Computed values

Calculations on amorphous Ga2O3 with one O atom replaced by N (O site with O–Ga bonds of 1.81, 1.89 and 1.90 Å before defect formation, ε_F at the CBM, μ = ½E(N2) and ½E(O2)) with DD-PBE0 (remark: a learned potential made the glass; not checked against measurements, and a related check on crystals missed; one site in one model) yield a formation energy (charge +1) of 6.65 eV and a formation energy (charge -1) of 2.81 eV.
Calculations on an O vacancy near the interface of Al2O3 on Al0.25Ga0.75N(0001) (1.1 Å into the amorphous Al2O3 from interface 2, the N face, (000-1), of Al0.25Ga0.75N against Al2O3, total charge +1, reaction: H in the O vacancy → the vacancy + H on a nearby anion) with HISS (remark: one path at one site in one model; the products have a lower arrangement; not checked against measurements) yield a reverse barrier of 1.12 eV and a reaction energy (final less initial state) of 1.30 eV.
Calculations on hydrogen interstitial (H_i) in a-In-Ga-Zn-O with In:Ga:Zn = 1:2:1 (mean over O sites coordinated by 2 In and 1 Zn) with DFT-r2SCAN (remark: a learned potential made the glass; not checked against measurements) yield an energy relative to the average O site (charge +1) of -0.32 eV.
With r2SCAN+rVV10//rev-vdW-DF2, we obtain for CH2CHCH adsorbed on Si-terminated t-WSi2(112) (remark: the same calculation in rev-vdW-DF2 missed its lab check) a formation energy (against CH4(g) and H2(g)) of 2.47 eV.
Calculations on the reaction Cu(Me2amd)2* → Cu(Me2amd)2(g) (Me2amd = N,N'-dimethylacetamidinate) at the added Cu atom (originally bonded to 3 Cu) on Cu(111) with an adatom (lateral cell area of 1.37 nm²) with r2SCAN+rVV10 (remark: not checked against measurements) yield a desorption energy of the etch product of 3.77 eV.
Calculations on Zr-substituted wurtzite AlN (cation-site fraction 6.25%) with compensating cation vacancies (cation-site fraction 2.08%) ((0001)-oriented film at 0% biaxial strain, single Al44Zr3N48 special quasirandom structure) with HSE06 on r2SCAN+rVV10 geometries (remark: this method missed its lab check) yield a calculated band gap (counting any defect levels) of 3.7 eV.
With HSE06 ΔSCF on r2SCAN geometries, we obtain for the (O_i + Va_Ge) complex in zinc-blende Si0.5Ge0.5 (an ordered alloy, charge 0, atom: O with 2 Si at 1.69 Å, part of the defect) (remark: such values missed their lab check; one k-point can split like atoms by about 0.3 eV) a core-level O 1s binding-energy shift (relative to interstitial O at charge 0) of 0.92 eV.
With HSE06-D3(BJ)//r2SCAN+rVV10, we obtain for the ligand transfer F* + AlCl(CH3)2 → Cl* + AlF(CH3)2, which hands Cl to a top Al atom (originally bonded to 3 O and 3 F) on fluorinated α-Al2O3(0001), with 15.3 F per nm² (1.37 nm² cell) (remark: r2SCAN+rVV10 missed its lab check on barriers; a surface atom is also pulled from its site) an activation barrier (from the adsorbed state) of 1.51 eV, a transition-state energy (relative to the separated reactants) of 1.01 eV and a reverse barrier (from the adsorbed products) of 0.33 eV.
With a collision-limit estimate on r2SCAN-D4//PBE0-D3(BJ) with Lindemann falloff, we obtain for the gas-phase reaction Al(CH3CH(CH2)CH3)Cl2 → AlCl2 + CH3CH(CH2)CH3 (remark: not checked against measurements) a log10 of an upper bound on the rate constant in s⁻¹ (300 °C, in 100 Pa of N2) of -8.3.
With harmonic transition-state theory on r2SCAN+rVV10//rev-vdW-DF2, we obtain for cyclo[C(CH2CH3)(SiCl3)CHCHCHCH]* to cyclo[C(CH2CH3)(SiCl2)CHCHCHCH]* + Cl* over Ru/Si-terminated CsCl-type RuSi(110) (remark: the same calculation in rev-vdW-DF2 missed its lab check on barriers) a log10 of the forward rate constant in s⁻¹ (200 °C) of 4.9, a log10 of the forward rate constant in s⁻¹ (300 °C) of 6.1, a log10 of the forward rate constant in s⁻¹ (400 °C) of 6.9, a log10 of the backward rate constant in s⁻¹ (300 °C, per site at unit coverages) of -3.8 and a log10 of the reaction probability per collision from the gas (300 °C) of -4.2.
Calculations on the second transition state in the aqueous cleavage of the Ge-Ge bond of Ge(GeH3)3-GeH3 (a cluster model of germanium) by F⁻ (3 further explicit waters, etchant at 1 mol/L, direct path with no adduct; at this point: Ge-O forms and H transfer) with ωB97M-V/SMD//B3LYP-D4 yield an intrinsic atomic orbital charge on the central Ge of 0.46 e, an intrinsic atomic orbital charge on the leaving Ge of -0.11 e and a Ge-O Wiberg bond order (forming bond) of 0.35.
With ωB97M-V/SMD//B3LYP-D4 with no outer waters, we obtain for [Sb(HO2)(OH)5]⁻(aq) (octahedral, singlet, ligand bound by 1 O, protonated at O; ligand, in any protonation state: peroxide) a HOMO energy of -9.780 eV, a LUMO energy (may be a diffuse state) of 0.396 eV, a continuum solvation energy of -303.8 kJ/mol and a dipole moment (about the center of mass) of 6.23 D.
Calculations on HexSH adsorbed on bare TiN(100) (undissociated, 0.86 molecules/nm²) with vdW-DF2 (remark: the same calculation in r2SCAN+rVV10 missed its lab check) yield an adsorption energy (negative if bound) of -0.99 eV.
With PBEsol ΔSCF on r2SCAN+rVV10 geometries, we obtain for a surface Ni atom (bonded to H, 6 Al and 4 Ni; 0.2 Å below the adsorbate-free surface's top heavy atom; one of 3 alike) beside reacted trisilylamine (split into H7NSi3 (on Al and Ni) and 2 × H (on Ni)) on clean NiAl(110) slab (adsorbed at an areal density of 1.08/nm²) (remark: its lab check passed, but had no case like this; other products may be lower) a core-level Ni 2p3/2 binding energy (from the Fermi level, calibrated to one measured line) of 852.81 eV and a core-level Ni 2p3/2 binding-energy shift (relative to the substrate's own line) of -0.06 eV.
With DFT-r2SCAN, we obtain for an O atom (bonded to 1 In and 2 Ga; 2.93 Å from the defect) at an O vacancy (charge +2; the missing O was bonded to 3 In; nearest metals In at 2.3 Å, In at 2.4 Å, In at 3.0 Å, Ga at 3.5 Å and In at 3.6 Å) in amorphous InGaZnO4 of low density (5.53 g/cm³) (remark: not checked against measurements; a learned potential made the glass; includes a lasting rearrangement of the glass; without the cell's charged background, about 0.2 eV higher per unit of positive charge; with the core hole its sign may differ) an initial-state O 1s binding-energy shift (relative to its element's mean in the defect-free film) of 0.27 eV and an initial-state O 1s binding-energy shift (relative to the same atom without the defect) of 0.10 eV.
With RPBE//rev-vdW-DF2, we obtain for the elementary step CHCC(C)CHCHC* + O* → CCHCHC(C)CC* + OH* on Ir(211) an activation barrier from the separately adsorbed reactants of 1.99 eV.